Computed values

compound & symmetry & system & method & net p spin on the atom (in its PAW sphere) [electrons] \\
\hline
monoclinic hafnium oxide & No. 14 & Sc on the Hf site adjacent to interstitial H (Sc_Hf–H_i), charge +1, spin 1/2, about C1 symmetry, nucleus: O with 3 Hf at 2.02 to 2.21 Å, 2.74 Å from the atom with the most spin & HSE06 hybrid DFT & 0.049 \\